First-principles data

Within rev-vdW-DF2, SnGe₃Se₄ (Pm) (-2.4% uniaxial deformation along [010]) is found to have a distance from Ge to its farthest first-shell neighbor of 2.624 Å and a mean transverse normal strain of 1.057 %.